DFT results

- Pb₃Sn₂S₃TeSe in #8: WC (remark: doubtful: it includes the strain energy of another functional's geometry) E_form -0.54 eV/atom
- SrCa₃S₂Cl₄ in #6: PET-OMat-S+D3(BJ) (machine-learned potential) E_form -2.54 eV/atom
- Mg₃CdHf₄Pt₆ in #6: HSE E_form -0.96 eV/atom
- La₅CoAu₂ in #55: MACE-MPA-0 (machine-learned potential) (remark: doubtful: it relaxed to a cell whose proportions differ from the given one's by over 8%) E_form -0.49 eV/atom
- NaAg₂AsO₄ in #121: DFT-LDA (remark: doubtful: it includes the strain energy of another functional's geometry) E_form -1.01 eV/atom
- Ti₃ZnAl₂ in #123: vdW-DF-cx (remark: doubtful: it includes the strain energy of another functional's geometry) E_form -0.35 eV/atom
- Zn4Si3GeAs8 in C2: SevenNet-l3i5 (machine-learned potential) E_form -0.16 eV/atom
- Ca₆SO₂Cl₆ in #162: MACE-MPA-0+D3(BJ) (machine-learned potential) E_form -2.65 eV/atom
- Ga₂BN₃ in #44: DFT-LDA E_form -0.79 eV/atom
- YPdZn in #189: HSE (remark: doubtful: it includes the strain energy of another functional's geometry) E_form -0.85 eV/atom
- Ga₈N₂AsP₃Sb₂ in #5: PET-MAD-S 1.6 (machine-learned potential) E_form -0.31 eV/atom
- La₃B₄ in #71: r²SCAN E_form -0.38 eV/atom
- LiTlCl₄ in #12, freestanding sheet, 1 ML: optB86b-vdW (remark: doubtful: it includes the strain energy of another functional's geometry) E_form -1.17 eV/atom
- Ni₂AgIn₂ in #156: r²SCAN E_form -0.06 eV/atom
- TaWS₂Se₂ in #160: HSE06+D3(BJ) E_form -0.94 eV/atom
- Ga₄BP₄Sb in #160: GGA-PBEsol E_form -0.09 eV/atom
- La₈CoPd₃ in #166: MACE-MPA-0 (machine-learned potential) (remark: doubtful: it relaxed to a cell whose proportions differ from the given one's by over 8%) E_form -0.39 eV/atom
- HfZrVSe₆ in #146: r²SCAN+D3(BJ)-ATM (remark: doubtful: it includes the strain energy of another functional's geometry) E_form -1.28 eV/atom
- Cu₃IrIn₈ in #221: r²SCAN E_form -0.12 eV/atom
- BaCu₂In in #166: DFT-LDA (remark: doubtful: it includes the strain energy of another functional's geometry) E_form -0.14 eV/atom
- HfZrIrW₃ in #160: optB88-vdW E_form -0.32 eV/atom
- Zr₂Ge in #129: PET-MAD-S 1.6 (machine-learned potential) E_form -0.73 eV/atom
- Ta₅MoC₅ in #1: HSE (remark: doubtful: it includes the strain energy of another functional's geometry) E_form -0.66 eV/atom
- SnSi₄C₃Ge₂ in #44, freestanding sheet, 1 ML: optB88-vdW (remark: doubtful: it includes the strain energy of another functional's geometry) E_form 0.29 eV/atom